Within r2SCAN, ordered Sr$_{0.25}$Ba$_{0.75}$S in Cmmm, orthorhombic is found to have a crystallographic density D$_x$ of 4.104 g/cm^3, a mean nearest-neighbour (NN) spacing of 3.138 Å, an a-axis lattice constant of 8.961 Å, a b of 12.66 Å, a c-axis lattice parameter of 4.477 Å and a mean distance between the barium site and the 6 closest atoms of 3.186 Å.
ordered Hg$_{0.25}$Mg$_{0.75}$S in R3m, rhombohedral was studied in r2SCAN, where its crystallographic density D$_x$ equals 3.549 g/cm^3, its mean nearest-neighbour (NN) spacing equals 2.464 Å, its a-axis lattice constant equals 4.054 Å, its c-axis lattice parameter equals 39.61 Å and its mean distance between the magnesium site and the 4 closest atoms equals 2.461 Å.
Within r2SCAN, TaGe in I41md is found to have a crystallographic density D$_x$ of 11.83 g/cm^3, a mean nearest-neighbour (NN) spacing of 2.611 Å, an a-axis lattice constant of 3.456 Å, a c-axis lattice parameter of 11.92 Å and a mean distance between the germanium site and the 6 closest atoms of 2.637 Å.
Within PBEsol, AuInSn in P2/m is found to have a crystallographic density D$_x$ of 10.54 g/cm^3, a mean nearest-neighbour (NN) spacing of 2.931 Å, an a-axis lattice constant of 6.491 Å, a b of 3.095 Å, a c-axis lattice parameter of 6.981 Å and a β (conventional cell) of 104.7 degrees.
HgCu$_2$SiSeS$_3$ in Cm, monoclinic was studied in r2SCAN, where its crystallographic density D$_x$ equals 5.512 g/cm^3, its mean nearest-neighbour (NN) spacing equals 2.256 Å, its a-axis lattice constant equals 7.843 Å, its b equals 7.823 Å, its c-axis lattice parameter equals 6.487 Å and its β (conventional cell) equals 126.5 degrees.
Within r²SCAN+D3(BJ), VNbMgO$_2$F$_8$ in Cm, monoclinic is found to have a crystallographic density D$_x$ of 3.054 g/cm^3, a mean nearest-neighbour (NN) spacing of 1.815 Å, an a-axis lattice constant of 8.713 Å, a b of 6.534 Å, a β (conventional cell) of 117.6 degrees and an average Nb nearest-neighbor distance of 1.689 Å.
Al$_2$CoY in Cmcm, orthorhombic was studied in r2SCAN, where its crystallographic density D$_x$ equals 4.750 g/cm^3, its mean nearest-neighbour (NN) spacing equals 2.534 Å, its a-axis lattice constant equals 4.011 Å, its b equals 10.10 Å, its c-axis lattice parameter equals 6.965 Å and its mean distance between the aluminum site and the 12 closest atoms equals 2.915 Å.
ordered LaSb$_{0.2}$P$_{0.8}$ in Immm, orthorhombic was studied in r2SCAN, where its crystallographic density D$_x$ equals 5.309 g/cm^3, its mean nearest-neighbour (NN) spacing equals 3.033 Å, its a-axis lattice constant equals 4.345 Å, its b equals 6.196 Å, its c-axis lattice parameter equals 21.85 Å and its mean distance between the lanthanum site and the 6 closest atoms equals 3.088 Å.